Simulation summary

| crystal | symmetry | functional | result |
|---|---|---|---|
| sodium lanthanum titanate | #31 | DD-RSH-CAM with spin-orbit coupling | offset of the lowest direct gap above the band gap calculated with DD-RSH-CAM 0.07 eV |
| Zn2In2GaAs3Te2 | C2 | r²SCAN+rVV10 | magnetic moment 0.0 μB/atom |
| stannite Cu2CdSnS4 | I-42m | r²SCAN+rVV10 | G 25 GPa; Young modulus 67 GPa |
| ordered BaTe1.5Se1.5 | #8 | r2SCAN meta-GGA | formation energy -1.2 eV/atom |